First-principles data

With PBEsol on HSE06 geometries, we obtain for the Fe–Zn complex (Fe_Ga–Zn_Ga) in β-Ga2O3 in C2/m (charge 0, spin 2, on the Ga site with 4 O at a mean 1.84 Å and the Ga site with 6 O at a mean 2.00 Å, about C1 symmetry, nucleus: Fe with 6 O at 1.75 to 2.13 Å, part of the defect and with the most spin) (remark: transition-metal guests' couplings missed their lab check; the orbital term is left out, and may be large) an isotropic ⁵⁷Fe hyperfine coupling constant A_iso of -14.7 MHz and an iron-57 axial hyperfine constant (A∥ − A_iso)/2 of -4.12 MHz.

Calculations on CH3CH2CH2* dissociation to CH3CHCH2* + H* on the HfN(100) surface exposing both Hf and N with r²SCAN+rVV10//rev-vdW-DF2 (remark: the same calculation in rev-vdW-DF2 missed its lab check) yield an activation energy from the adsorbed reactant of 1.09 eV.